Calculated properties

| Formula | System | Method | Remark | d_min(Ir–Si), adsorbate Ir to surface Si [angstrom] | d_min(N–Si), adsorbate N to surface Si [angstrom] | Maximum C–N bond distance in the adsorbate [angstrom] | Length of the C–C bond in the adsorbed state [angstrom] | Internal Ir-N bond length of the adsorbate [angstrom] | Maximum Ir–C bond distance in the adsorbate [angstrom] |
|---|---|---|---|---|---|---|---|---|---|
| Ir(Me-amd)(CO)2 adsorbed on Ir(111) precovered with 7.4 Si per nm² | 1.61 nm² cell, Me-amd: N,N'-dimethylacetamidinate | rev-vdW-DF2 | the surface itself rearranges | 2.36 | 1.84 | 1.46 | 1.50 | 2.17 | 1.93 |